formula, symmetry, case, method, remark, result
MgHfPtZn, F-43m, -, LDA, -, electronic density of states near the Fermi level (within about 0.2 eV) 0.465 states/eV per atom; mean magnitude of the group velocity on the Fermi surface 4.314 10⁵ m/s
Ga2SnI6, "R3, rhombohedral", "two-dimensional (2D) nanosheet, 2L", HISS, -, ionization energy 6.6 eV
PdIn, P6/mmm, "neutral Pd interstitial, 36-atom cell, In-rich", r2SCAN, -, formation energy E_f 1.0 eV
AlGeTe3, -, "neutral V(Ge) center in a sheet, periodic cell with 40 atoms", PBEsol, "doubtful: the moment doesn't fit the electron count, so bands are partly filled on this k-mesh", total spin moment per cell 0.859 μ_B; maximum site-projected spin moment 0.051 μ_B